Ge4SSe3, Ga substituting for Ge (site 3 of 4) in a sheet, 1 in 16 by DFT-LDA (remark: doubtful) => net spin moment of the cell 0.403 μB, largest spin moment on one atom 0.074 μB
Cs2OsO2Cl4 (I4/mmm), S substituting for Cl, 6.25% S by DFT (PBEsol) => net spin moment of the cell 1 μB, largest spin moment on one atom 0.353 μB
TiBiSe2 (P-6m2), neutral titanium on the bismuth site (Ti_Bi), 36-atom cell by DFT-LDA (remark: doubtful) => net spin moment of the cell 1.748 μB
K2BaMnV2O8 (P-3m1), neutral vacancy on the vanadium sublattice (v_V), 28-atom cell by vdW-DF => net spin moment of the cell 5 μB, largest spin moment on one atom 3.144 μB
PbVAsO6 (P312), neutral V interstitial, 27-atom cell by r2SCAN meta-GGA => net spin moment of the cell 5 μB, largest spin moment on one atom 1.627 μB
Si2CN4 (Pc), iron-on-silicon substitution (Fe_Si), 1 in 8 by TASK => net spin moment of the cell 4 μB, largest spin moment on one atom 3.910 μB
InCrS3, neutral In vacancy in a sheet, 20-atom cell by r2SCAN+rVV10 (remark: doubtful) => net spin moment of the cell 9 μB, largest spin moment on one atom 2.888 μB
L12 CrPt3, zirconium-on-platinum substitution (Zr_Pt), 1 in 24 by r2SCAN meta-GGA (remark: doubtful) => net spin moment of the cell 25.74 μB
Mg2Si (Fm-3m), S substituting for Si, 1 in 16 by PBEsol+D3(BJ) => net spin moment of the cell 0.001 μB, largest spin moment on one atom 0.000 μB
SrV3O7 (Pmmn), indium-on-vanadium substitution (In_V) (10-fold site), 1 in 12 by r2SCAN+rVV10 => net spin moment of the cell 10 μB, largest spin moment on one atom 0.776 μB
Al3P2As (P3m1), silicon-on-arsenic substitution (Si_As), 1 in 4 by DFT (PBEsol) (remark: doubtful: the moment doesn't fit the electron count, so bands are partly filled on this k-mesh) => net spin moment of the cell 0.554 μB, largest spin moment on one atom 0.087 μB
CsCdVCl6 (P312), neutral Xe interstitial, 27-atom cell by DFT (PBEsol) => net spin moment of the cell 6 μB, largest spin moment on one atom 1.752 μB
neptunium nitride (Fm-3m), yttrium-on-neptunium substitution (Y_Np), 1 in 16 by HSE03 => net spin moment of the cell 51.9 μB, largest spin moment on one atom 2.875 μB
silver tetracyanoborate (P-43m), zinc-on-nitrogen substitution (Zn_N), 1 in 16 by r2SCAN+D3(BJ) => net spin moment of the cell 1 μB, largest spin moment on one atom 0.742 μB
wurtzite zinc sulfide, chromium-on-zinc substitution (Cr_Zn), 5.56% Cr by MS1 => net spin moment of the cell 4.001 μB, largest spin moment on one atom 3.606 μB
3R-copper aluminum oxide, arsenic-on-oxygen substitution (As_O), 1 in 14 by HISS => net spin moment of the cell 1 μB
RhPt2ZnO6 (Cmmm), chlorine-on-oxygen substitution (Cl_O) (4-fold site), 1 in 18 by HSE06 hybrid DFT => net spin moment of the cell 0.666 μB, largest spin moment on one atom 0.232 μB
diaboleite (H4Pb2CuO4Cl2), selenium-on-chlorine substitution (Se_Cl) (1-fold site), 1 in 4 by WC => net spin moment of the cell 3 μB, largest spin moment on one atom 0.705 μB
Sr4HfO6 (R-3c), neutral vacancy on the strontium sublattice (V_Sr) (6-fold site), 44-atom cell by r2SCAN+D3(BJ) => net spin moment of the cell 2 μB, largest spin moment on one atom 0.250 μB
AcHBrI (R3m), sulfur-on-bromine substitution (S_Br), 1 in 7 by MS-B86bl => net spin moment of the cell 0.999 μB, largest spin moment on one atom 0.421 μB
Cs2Y2S3Te (P3m1), neutral vacancy on the sulfur sublattice (V_S) (site 1 of 3), 32-atom cell by DFT (PBEsol) (remark: doubtful) => net spin moment of the cell 0.444 μB, largest spin moment on one atom 0.022 μB
Rb2Cd2OSe2 (C2/m), P substituting for Se, 1 in 8 by r2SCAN+D3(BJ)-ATM => net spin moment of the cell 1 μB, largest spin moment on one atom 0.434 μB
MnAs2F12, neutral vacancy on the fluorine sublattice (V_F) (site 5 of 6) in a sheet, 45-atom cell by LDA+U => net spin moment of the cell 14 μB, largest spin moment on one atom 4.554 μB
TaFe2Al (P4/mmm), neutral tantalum on the aluminum site (Ta_Al), 32-atom cell by r2SCAN+rVV10 (remark: doubtful: the moment doesn't fit the electron count, so bands are partly filled on this k-mesh) => net spin moment of the cell 1.548 μB, largest spin moment on one atom 0.222 μB